We ran r2SCAN on Cu3Mo2O8(OH)2 (space group P-1) and found that its elastic constant C$_{45}$ is -1.4 GPa, its elastic constant C$_{46}$ is 2.4 GPa and its elastic constant C$_{56}$ is 3.3 GPa.

We ran r2SCAN on La2Fe2P2N (space group C2/m) and found that its EFG V$_{zz}$ (P) is -0.61 ×10²¹ V/m², its EFG asymmetry parameter η at the P site is 0.64, its EFG V$_{zz}$ (N) is 0.19 ×10²¹ V/m², its EFG asymmetry parameter η at the N site is 0.91, its magnitude of the N quadrupole coupling constant is 0.096 MHz and its highest NQR transition frequency for N is 0.094 MHz.